[r2SCAN on HSE06 geometries] hexagonal lanthana [No. 164], Ni on the La site (NiLa), charge +1, spin 2, about Cs symmetry, nucleus: Ni with 4 O at 1.86 to 1.93 Å, part of the defect and with the most spin (remark: transition-metal guests' couplings missed their lab check; a lower, rearranged state exists; much of the isotropic part may be the PAW potential's error; the orbital term is left out, and may be large): A_iso(⁶¹Ni) = 36.4 MHz
[r2SCAN+rVV10] Al(111) (clean surface), surface Al atom (bonded to 2 Al, and to O and C of the adsorbate; 1.1 Å above the adsorbate-free surface's top heavy atom) beside the adsorbed product of the step OMe* → O* + CH3* (earlier: OMe is adsorbed alone), surface coverage 0.91 nm⁻² (remark: the product may have lower forms): minimum Al–Al bond length = 2.86 Å, longest Al–Al bond = 2.87 Å, Al–O(ads) bond length = 1.83 Å, Al–C(ads) bond length = 1.97 Å
[one-shot HSE06 on r2SCAN+rVV10 orbitals and geometries] a free-standing (111) film of 6 cation layers cut from polar orthorhombic (Pca21) Hf0.5Zr0.5O2, polar axis c, Hf and Zr in alternate planes, with 1 × (OH⁻ added on the positive face and H⁺ added on the negative face), doped with 1 Ge for Hf per 45 Å² cell, dopants in the outermost cation layer at the polarization's positive face (remark: not checked against measurements): reaction energy for Ge doping that consumes rutile GeO2 and yields monoclinic HfO2 = 0.309 eV per Ge
[r²SCAN] amorphous ternary oxide containing indium and zinc in a mole ratio of 1 to 5, Zn atom (with a share of the trapped electrons; neighbours O at 1.94 and 2.06 Å; nearest metal Zn at 2.43 Å; 2.04 Å from the defect) at interstitial H (charge -1; as a hydroxyl; nearest metals Zn at 2.0 Å, Zn at 2.3 Å, Zn at 2.5 Å, Zn at 2.5 Å and Zn at 2.8 Å) (remark: a learned potential made the glass; it may ionize in a larger cell; metals trap two of the electrons, and in HSE06 such forms are almost never as stable as charge +1): excess s-electron population in the atomic sphere over that of the same atom in the absence of the defect = 0.20
[harmonic transition-state theory on r2SCAN+rVV10//rev-vdW-DF2] splitting of surface-bound MoO2Br2 into adsorbed MoOBr2 and one oxygen adatom on the silicon-terminated (112) face of tetragonal MoSi2 precovered with 5.6 iodine atoms per square nanometer, supercell area of 1.24 nm² (remark: the same calculation in rev-vdW-DF2 missed its lab check on clean surfaces' barriers; the surface itself rearranges; the layer rearranges into a higher form than its reference, and a lower one may exist; the barrier may be too high, as the path starts above the reactants' lowest state; the search may have missed a lower arrangement of the layer; may be too fast, as any rise to the separated fragments isn't counted): log10 of the forward rate constant in s⁻¹ at 200 °C = 0.0, log10 of the forward rate constant in s⁻¹ at 300 °C = 2.3, log10 of the forward rate constant in s⁻¹ at 400 °C = 3.9
[r²SCAN] amorphous ternary oxide containing indium and zinc in a mole ratio of 1 to 3, O atom (bonded to 2 In and 2 Zn; 2.92 Å from the defect) at an O vacancy with one H 3.2 Å away (charge -1; as H on metal; the missing O was bonded to 4 Zn; the metals nearest to the vacant site are Zn at 1.5 Å, Zn at 1.6 Å, Zn at 2.0 Å, Zn at 2.7 Å and Zn at 3.2 Å) (remark: not checked against measurements; a learned potential made the glass; it may ionize in a larger cell; metals trap two of the electrons, and in HSE06 such forms are almost never as stable as charge +1; without the cell's charged background, about 0.2 eV higher per unit of positive charge; with the core hole its sign may differ): O 1s binding energy shift in the initial-state approximation, relative to the O mean in the pristine film = -0.07 eV, initial-state chemical shift of the O 1s XPS binding energy from the same atom's defect-free value = -0.23 eV
[HSE06] ZrSiO4 (zirconium orthosilicate) [No. 141], P–vacancy defect pair (PSi–VO), lowest-energy configuration for each charge state (remark: the spin is unsure; the supercell may bias an open shell's anisotropy; not checked against measurements): ε(0/-1) − E_VBM at ΔV/V = -1.5% (hydrostatic) = 5.593 eV, ε(0/-1) − E_VBM at ΔV/V = +1.5% (hydrostatic) = 5.606 eV, CTL (0/-1) referenced to the valence band edge, -2% in-plane biaxial strain on (001) = 5.515 eV, CTL (0/-1) referenced to the valence band edge, +2% in-plane biaxial strain on (001) = 5.656 eV, ε(0/-1) − E_VBM for the lowest-energy orientation under [100] uniaxial stress at -1% strain = 5.579 eV, ε(0/-1) − E_VBM for the lowest-energy orientation under [100] uniaxial stress at +1% strain = 5.612 eV
[HSE06] GaN (gallium(III) nitride), Cd–Si defect pair (CdGa–SiGa), charge +1, spin 1/2, about C1 symmetry, nucleus: Ga with 4 N at 1.93 to 1.95 Å, 1.95 Å from the atom with the most spin, the lower in isotropic coupling's size of 2 such: ⁶⁹Ga quadrupole coupling constant = 15.3 MHz, η = 0.14, Voronoi atomic spin population ρ = -0.007 electrons, PAW-sphere s spin population of the atom = -0.005 electrons, integrated p spin density inside the atomic PAW sphere = -0.009 electrons, d contribution to the site's PAW-sphere spin magnetisation = 0.007 electrons
[DD-PBE0 on HSE06 geometries] monoclinic zirconium dioxide [No. 14], Mg–N defect pair (MgZr–NO), charge 0, spin 1/2, on the O site with 3 Zr at a mean 2.09 Å, about C1 symmetry, nucleus: O with 3 Zr at 2.15 to 2.22 Å and 1 Mg at 2.28 Å, 2.68 Å from the atom with the most spin: ¹⁷O A_iso = -6.86 MHz, axial component of the ¹⁷O hyperfine tensor, (A∥ − A_iso)/2 = -3.39 MHz, Voronoi atomic spin population ρ = 0.019 electrons
[RPBE//rev-vdW-DF2] adsorbed O on CO-precovered (5.7 nm⁻²) Ni-terminated δ-Ni2Si(100) (cell axes ordered b < a < c), supercell area of 1.05 nm² (remark: the same calculation in rev-vdW-DF2 missed its lab check on clean surfaces): formation energy relative to H2O(g) and H2(g) = 0.21 eV, change in adsorption energy relative to the clean surface (positive = weaker binding) = 0.15 eV
[HISS] Si (silicon), Zn–C defect pair (Zn_Si–C_i), N↑ − N↓ equivalent to 0 μB at q = 0 and 1 μB at q = -1, higher-lying local minimum at q = -1 (remark: it has rearranged away from the named sites; the same atoms are lower as another defect; one charge would lose its carrier to a band; from an extrapolated curve; such values missed their lab check): Franck–Condon energy EFC in final charge state -1, from the ground-state geometry of initial charge state 0 = 0.11 eV, Huang–Rhys factor S for relaxation in charge state -1 from the geometry of charge state 0 = 8.8
[HSE06 on r2SCAN geometries] amorphous oxide with a metal composition of In:Ga:Zn = 3:2:1, O atom (bonded to 3 In and 1 Zn at 2.06 to 2.27 Å), no defects, quench #5 (remark: such values missed their lab check; a learned potential made the glass): ¹⁷O C_Q = 3.29 MHz